A (10-10)-oriented surface of TiSiO4 (space group P63mc) (film thickness 4.8 Å) was studied in rigid-ion Morse (force field), where its E_surf equals 1.28 J m⁻².
A (010)-oriented surface of Ca2Zn3Al (space group Cm) (film thickness 4.5 Å) was studied in DFT-LDA (remark: doubtful: it includes the strain energy of another functional's geometry), where its E_surf equals 1.06 J m⁻².
A (100)-oriented surface of BaPd2P4 (space group I4/mmm) (film thickness 6.8 Å) was studied in r2SCAN+rVV10 (remark: doubtful: it includes the strain energy of another functional's geometry), where its E_surf equals 0.75 J m⁻².
A (10-10)-oriented surface of Ti5Co (space group P63/mmc) (film thickness 9.4 Å) was studied in DFT (r2SCAN), where its E_surf equals 1.83 J m⁻².
Within DFT (r2SCAN), a (100)-oriented surface of Mg2ZnN2 (space group I4/mmm) (film thickness 4.7 Å) is found to have an E_surf of 1.91 J m⁻².
Within r2SCAN+D3(BJ), a (11-20)-oriented surface of SrAlSiH (space group P3m1) (film thickness 8.4 Å) is found to have an E_surf of 1.15 J m⁻².
A (100)-oriented surface of Ag2CuSnSe4 (space group I-42m) (film thickness 8.5 Å) was studied in DFT (PBEsol), where its E_surf equals 0.55 J m⁻².
A (010)-oriented surface of OsTe2 (space group Pnnm) (film thickness 12.8 Å) was studied in HSEsol (remark: doubtful: it includes the strain energy of another functional's geometry), where its E_surf equals 1.39 J m⁻².
A (010)-oriented surface of Bi3PS3 (space group P21/m) (film thickness 8.1 Å) was studied in DFT-LDA (remark: doubtful: it includes the strain energy of another functional's geometry), where its E_surf equals 0.54 J m⁻².
The (110) surface of MgS2 (space group Pa-3) (8.6 Å film) was studied in TPSS (remark: doubtful: it includes the strain energy of another functional's geometry), where its E_surf equals 0.75 J m⁻².
A (001)-oriented surface of YAgSnTe3 (space group P21/m) (film thickness 9.4 Å) was studied in PET-OMAD-S (machine-learned potential), where its E_surf equals 0.31 J m⁻².
The (11-20) surface of Ba4SiGe (space group R-3m) (13.9 Å film) was studied in hybrid DFT (HSE06) (remark: doubtful: it includes the strain energy of another functional's geometry), where its E_surf equals 0.48 J m⁻².
Within SevenNet-l3i5 (machine-learned potential), a (100)-oriented surface of Hf2ZrN (space group Cmmm) (film thickness 4.8 Å) is found to have an E_surf of 0.72 J m⁻².
The (10-10) surface of Na6OTe2 (space group P-3m1) (17.6 Å film) was studied in DFT (PBEsol), where its E_surf equals 0.40 J m⁻².
Within rMS-RPBEl, a (010)-oriented surface of Pd3Sb2 (space group Ibam) (film thickness 21.7 Å) (remark: doubtful: it includes the strain energy of another functional's geometry) is found to have an E_surf of 0.55 J m⁻².
Within BEEF-vdW, a (10-11)-oriented surface of Sr4In2Ga (space group R-3m) (film thickness 4.8 Å) (remark: doubtful: it includes the strain energy of another functional's geometry) is found to have an E_surf of 0.57 J m⁻².
A (100)-oriented surface of tetragonal BaO2 (film thickness 9.4 Å) was studied in hybrid DFT (HSE06), where its E_surf equals 1.08 J m⁻².
Within hybrid DFT (HSE06), a (110)-oriented surface of Sc3Au2Cu (space group P4/mmm) (film thickness 4.7 Å) (remark: doubtful: it includes the strain energy of another functional's geometry) is found to have an E_surf of 1.24 J m⁻².
A (100)-oriented surface of BaRh2Zn2 (space group I4/mmm) (film thickness 6.7 Å) was studied in hybrid DFT (HSE06) (remark: doubtful: it includes the strain energy of another functional's geometry), where its E_surf equals 1.05 J m⁻².
The (111) surface of Rb2PdF6 (space group Fm-3m) (9.9 Å film) was studied in DFT (r2SCAN), where its E_surf equals 0.13 J m⁻².
Within DFT (r2SCAN), a (010)-oriented surface of Bi2SSe2 (space group Pnma) (film thickness 6.1 Å) is found to have an E_surf of 0.38 J m⁻².
A (100)-oriented surface of Cd2ZnTe3 (space group C2) (film thickness 20.2 Å) was studied in DFT (PBEsol), where its E_surf equals 0.29 J m⁻².
The (11-20) surface of Ru2CoNi (space group R-3m) (7.8 Å film) was studied in DFT (r2SCAN) (remark: doubtful), where its E_surf equals 2.62 J m⁻².
Within DFT (r2SCAN), a (110)-oriented surface of W2MoCo3 (space group Pmm2) (film thickness 4.3 Å) is found to have an E_surf of 2.57 J m⁻².
Within MACE-MPA-0 (machine-learned potential), a (11-20)-oriented surface of Sr2NiCu3Si2 (space group P3m1) (film thickness 6.1 Å) is found to have an E_surf of 1.01 J m⁻².
A (001)-oriented surface of YSc2Te4 (space group C2/m) (film thickness 19.2 Å) was studied in SevenNet-l3i5 (machine-learned potential), where its E_surf equals 0.84 J m⁻².
A (11-20)-oriented surface of ordered In0.2Al0.8As0.8Sb0.2 (space group R3m) (film thickness 8.3 Å) was studied in rev-vdW-DF2 (remark: doubtful: it includes the strain energy of another functional's geometry), where its E_surf equals 0.71 J m⁻².
A (100)-oriented surface of Ta4Mo3 (space group C2/m) (film thickness 10.1 Å) was studied in SevenNet-l3i5 (machine-learned potential), where its E_surf equals 2.37 J m⁻².
Within optB86b-vdW, a (110)-oriented surface of VNi (space group P4/mmm) (film thickness 10.6 Å) (remark: doubtful: it includes the strain energy of another functional's geometry) is found to have an E_surf of 2.97 J m⁻².
A (110)-oriented surface of K3NbSe2Te2 (space group Fmm2) (film thickness 8.1 Å) was studied in PET-OMat-S (machine-learned potential), where its E_surf equals 0.14 J m⁻².
The (110) surface of Ta2Ru3 (space group I4/mmm) (8.9 Å film) was studied in PET-MAD-S 1.6 (machine-learned potential), where its E_surf equals 2.74 J m⁻².
Within MACE-MPA-0 (machine-learned potential), a (11-20)-oriented surface of BaCu2Si (space group P63/mmc) (film thickness 10.3 Å) is found to have an E_surf of 0.80 J m⁻².